## Co1 Ir2 Ru2 (R3m, rhombohedral)
PBEsol results
second-order elastic constant C13: 150.6 GPa
second-order elastic constant C33: 652.1 GPa
second-order elastic constant C44: 183.2 GPa
largest single-site spin moment (m_max): 1.408 μB
Hill-averaged Poisson ratio: 0.237
longitudinal wave velocity of the polycrystalline aggregate: 6.114 km/s

## Mg2 Se4 Te1 Zn3 (R3m, rhombohedral)
PBEsol results
second-order elastic constant C13: 33.43 GPa
second-order elastic constant C33: 98.63 GPa
second-order elastic constant C44: 11.95 GPa
Hill-averaged Poisson ratio: 0.346
longitudinal wave velocity of the polycrystalline aggregate: 4.104 km/s
polycrystalline transverse sound velocity: 1.994 km/s

## Cr1 Ra1 S2 (P4/nmm, tetragonal)
PBEsol results
second-order elastic constant C13: 17.56 GPa
second-order elastic constant C33: 108.6 GPa
second-order elastic constant C44: 17.13 GPa
largest single-site spin moment (m_max): 3.279 μB
Hill-averaged Poisson ratio: 0.275
longitudinal wave velocity of the polycrystalline aggregate: 4.032 km/s

## Ge2 Ni2 Ti1 Zr1 (R3m, rhombohedral)
PBEsol results
second-order elastic constant C13: 95.29 GPa
second-order elastic constant C33: 274.8 GPa
second-order elastic constant C44: 83.93 GPa
Hill-averaged Poisson ratio: 0.263
longitudinal wave velocity of the polycrystalline aggregate: 6.161 km/s
polycrystalline transverse sound velocity: 3.493 km/s

## Sc2TiZn6 (P6/mmm)
PBEsol results
second-order elastic constant C13: 53.50 GPa
second-order elastic constant C33: 135.9 GPa
second-order elastic constant C44: 59.00 GPa
largest single-site spin moment (m_max): 0.296 μB
Hill-averaged Poisson ratio: 0.223
longitudinal wave velocity of the polycrystalline aggregate: 5.460 km/s

## Ag1 Co3 Ni2 (P6̄m2, hexagonal)
r²SCAN results
second-order elastic constant C13: 103.4 GPa
second-order elastic constant C33: 298.6 GPa
second-order elastic constant C44: 44.12 GPa
largest single-site spin moment (m_max): 1.935 μB
Hill-averaged Poisson ratio: 0.339
longitudinal wave velocity of the polycrystalline aggregate: 5.377 km/s

## CaTlSCl (R3m)
r²SCAN+rVV10 results
second-order elastic constant C13: 16.48 GPa
second-order elastic constant C33: 37.32 GPa
second-order elastic constant C44: 11.37 GPa
Hill-averaged Poisson ratio: 0.282

## NiAu2 (I4/mmm)
PBEsol results
second-order elastic constant C13: 178.7 GPa
second-order elastic constant C33: 193.8 GPa
second-order elastic constant C44: 73.68 GPa
Hill-averaged Poisson ratio: 0.407
longitudinal wave velocity of the polycrystalline aggregate: 3.731 km/s
polycrystalline transverse sound velocity: 1.474 km/s

## Cd2 S3 Se1 Zn2 (R3m, rhombohedral)
PBEsol results
second-order elastic constant C13: 44.27 GPa
second-order elastic constant C33: 116.2 GPa
second-order elastic constant C44: 19.28 GPa
Hill-averaged Poisson ratio: 0.344
longitudinal wave velocity of the polycrystalline aggregate: 4.433 km/s
polycrystalline transverse sound velocity: 2.162 km/s

## Au1 Ni2 Zn1 (P4/mmm, tetragonal)
PBEsol results
second-order elastic constant C13: 168.1 GPa
second-order elastic constant C33: 227.1 GPa
second-order elastic constant C44: 107.6 GPa
largest single-site spin moment (m_max): 0.258 μB
Hill-averaged Poisson ratio: 0.342
longitudinal wave velocity of the polycrystalline aggregate: 4.682 km/s

## K2CdSiTe4 (I-42m)
PBEsol results
second-order elastic constant C13: 9.38 GPa
second-order elastic constant C33: 53.08 GPa
second-order elastic constant C44: 7.99 GPa
Hill-averaged Poisson ratio: 0.278
longitudinal wave velocity of the polycrystalline aggregate: 2.660 km/s
polycrystalline transverse sound velocity: 1.476 km/s

## Fe2Co3Ge (P-3m1)
PBEsol results
second-order elastic constant C13: 125.9 GPa
second-order elastic constant C33: 380.9 GPa
second-order elastic constant C44: 74.03 GPa
largest single-site spin moment (m_max): 2.771 μB
Hill-averaged Poisson ratio: 0.315
longitudinal wave velocity of the polycrystalline aggregate: 6.018 km/s

## Co3 Cu1 Ru1 (R3m, rhombohedral)
PBEsol results
second-order elastic constant C13: 120.6 GPa
second-order elastic constant C33: 416.9 GPa
second-order elastic constant C44: 91.67 GPa
largest single-site spin moment (m_max): 1.710 μB
Hill-averaged Poisson ratio: 0.298
longitudinal wave velocity of the polycrystalline aggregate: 6.095 km/s

## Pd1 V1 (P4/mmm, tetragonal)
PBEsol results
second-order elastic constant C13: 154.3 GPa
second-order elastic constant C33: 358.4 GPa
second-order elastic constant C44: 137.9 GPa
Hill-averaged Poisson ratio: 0.291
longitudinal wave velocity of the polycrystalline aggregate: 6.178 km/s
polycrystalline transverse sound velocity: 3.354 km/s

## Ag1 Au2 Co1 In1 (P3m1, trigonal)
PBEsol results
second-order elastic constant C13: 80.15 GPa
second-order elastic constant C33: 192.3 GPa
second-order elastic constant C44: 28.32 GPa
largest single-site spin moment (m_max): 1.309 μB
Hill-averaged Poisson ratio: 0.409
longitudinal wave velocity of the polycrystalline aggregate: 3.474 km/s

## SnB2O3F2 (P31m)
rVV10 results
second-order elastic constant C13: 21.18 GPa
second-order elastic constant C33: 76.44 GPa
second-order elastic constant C44: 30.43 GPa
Hill-averaged Poisson ratio: 0.213

## Ge1 Te4 Zn2 (I4̄2m, tetragonal)
PBEsol results
second-order elastic constant C13: 27.41 GPa
second-order elastic constant C33: 50.17 GPa
second-order elastic constant C44: 27.91 GPa
Hill-averaged Poisson ratio: 0.256
longitudinal wave velocity of the polycrystalline aggregate: 3.133 km/s
polycrystalline transverse sound velocity: 1.794 km/s

## Cu1 In1 Ni2 (I4/mmm, tetragonal)
PBEsol results
second-order elastic constant C13: 147.7 GPa
second-order elastic constant C33: 200.2 GPa
second-order elastic constant C44: 93.22 GPa
Hill-averaged Poisson ratio: 0.337
longitudinal wave velocity of the polycrystalline aggregate: 5.051 km/s
polycrystalline transverse sound velocity: 2.503 km/s

## Al3 Co2 Mn1 (P4/mmm, tetragonal)
PBEsol results
second-order elastic constant C13: 131.8 GPa
second-order elastic constant C33: 223.5 GPa
second-order elastic constant C44: 150.2 GPa
largest single-site spin moment (m_max): 1.965 μB
Hill-averaged Poisson ratio: 0.243
longitudinal wave velocity of the polycrystalline aggregate: 7.278 km/s

## Cs2 Mg1 Sn1 Te4 (I4̄2m, tetragonal)
PBEsol results
second-order elastic constant C13: 7.67 GPa
second-order elastic constant C33: 44.90 GPa
second-order elastic constant C44: 8.20 GPa
Hill-averaged Poisson ratio: 0.274
longitudinal wave velocity of the polycrystalline aggregate: 2.385 km/s
polycrystalline transverse sound velocity: 1.331 km/s